{"compound": "LaLuAl2O6", "space_group": "I-42m", "system": "-2.4% biaxial strain in the (100) plane", "method": "DFT (PBEsol)", "reciprocal of the direction-averaged inverse hole effective mass [m_0]": 1.007, "average in-plane stress (tensile positive) [GPa]": -11.69}
{"compound": "Gd3InP3", "space_group": "Pnma", "method": "PBE+U", "enthalpy of formation [eV per atom]": -1.06}
{"compound": "orthorhombic HfV3Si8", "space_group": "Amm2", "method": "DFT (PBE)", "volume [Å^3/atom]": 14.0}
{"compound": "hexagonal FeSn", "space_group": "P6/mmm", "system": "at the lattice parameters of FeGe", "method": "DFT (PBE)", "nearest-neighbor distance averaged over all atoms [angstrom]": 2.479, "average Sn-site bond length (6 nearest neighbors) [angstrom]": 2.479}
{"compound": "tetragonal CdZnS2", "space_group": "P-4m2", "system": "+1% equibiaxial strain in (110)", "method": "RPBE", "calculated minimum vertical band gap [eV]": 1.475}
{"compound": "rhombohedral AlInGa2O6", "space_group": "R3", "method": "MACE-MPA-0 (machine-learned potential)", "remark": "without LO-TO splitting", "maximum zone-center phonon frequency (no LO-TO splitting) [1/cm]": 647}
{"compound": "GeTaCSn", "space_group": "P3m1", "method": "SevenNet-l3i5 (machine-learned potential)", "volume [Å^3/atom]": 19.4}
{"compound": "trigonal HfMo2ReS8", "space_group": "P3m1", "method": "MS2", "density of states within about 0.4 eV of the Fermi energy [states/eV per atom]": 0.253, "near-EF spin polarization [%]": 15.58, "maximum spin magnetic moment on a single atom [μ_B]": 0.388}
{"compound": "GdPt3", "space_group": "Pm-3m", "system": "on the lattice of GdIr3", "method": "PBEsol+U", "calculated E_gap [eV]": 0.00}
{"compound": "InNbO4", "space_group": "Cmmm", "method": "DFT (LDA)", "reciprocal of the direction-averaged inverse hole effective mass [m_0]": 1.915}
{"compound": "tetragonal ZnMnAs", "space_group": "P4/nmm", "method": "DFT (PBE)", "net magnetic moment μ [μ_B/atom]": 0.00}
{"compound": "BaSrZr2O6", "space_group": "Fm-3m", "method": "DFT (PBE)", "calculated minimum vertical band gap [eV]": 3.208}
{"compound": "fresnoite (Ba2TiSi2O8)", "system": "+1.5% equibiaxial strain in (001)", "method": "DFT (r2SCAN)", "calculated minimum vertical band gap [eV]": 4.290}
{"compound": "cubic TlO4Cl", "space_group": "F-43m", "system": "+1.5% equibiaxial strain in (110)", "method": "HSE06@PBE", "calculated minimum vertical band gap [eV]": 6.180}
{"compound": "wurtzite GaAs", "space_group": "P63mc", "system": "+2.4% equibiaxial strain in (0001)", "method": "PBEsol0", "calculated E_gap [eV]": 1.37, "experiment": "unstrained GaAs (phase not stated): band gap = 1.43 eV (E0 gap)"}
{"compound": "antiperovskite Mn3PdN", "space_group": "Pm-3m", "method": "DFT (LDA)", "remark": "not the ground state", "density of states within about 0.2 eV of the Fermi energy [states/eV per atom]": 1.091, "near-EF spin polarization [%]": 3.91, "maximum spin magnetic moment on a single atom [μ_B]": 2.515}
{"compound": "rhombohedral Cs2Ga2SO3", "space_group": "R-3m", "method": "LAK", "enthalpy of formation [eV per atom]": -1.82}
{"compound": "trigonal SrCeO3", "space_group": "P3m1", "system": "-3% equibiaxial strain in (0001)", "method": "DFT (PBE)", "lowest zone-centre optic mode frequency (negative when imaginary) [1/cm]": 107.5, "mean high-frequency relative permittivity": 5.606, "orientationally averaged refractive index in the long-wavelength limit": 2.368, "linear birefringence (e-ray index minus o-ray index)": -0.202}
{"compound": "orthorhombic InB5N3P3", "space_group": "Amm2", "method": "r2SCAN+rVV10", "enthalpy of formation [eV per atom]": 0.05}
{"compound": "cubic Cs4SnS4", "space_group": "P-43m", "system": "+1.2% equibiaxial strain in (001)", "method": "DFT (PBEsol)", "remark": "without LO-TO splitting", "maximum zone-center phonon frequency (no LO-TO splitting) [1/cm]": 319}
{"compound": "monoclinic Ba4InNbO8", "space_group": "C2/m", "system": "+1% equibiaxial strain in (100)", "method": "DFT (PBE)", "remark": "doubtful", "effective mass of electrons [m_0]": 2.05}
{"compound": "cubic Pb4Te3Se", "space_group": "Pm-3m", "system": "-2% [110] uniaxial strain", "method": "DFT (LDA)", "strain energy Es [meV/atom]": 2.043, "uniaxial stress (tension positive) [GPa]": -1.115}
{"compound": "trigonal MgGeZnO3", "space_group": "P3m1", "method": "MACE-MPA-0 (machine-learned potential)", "lowest zone-centre optic mode frequency (negative when imaginary) [1/cm]": 43.33}
{"compound": "tetragonal Sr2TiSnO6", "space_group": "P4/mmm", "system": "P4/mmm ordering, 33% unlike pairs", "method": "DFT (PBEsol)", "calculated density [g/cc]": 5.752, "nearest-neighbor distance averaged over all atoms [angstrom]": 2.123}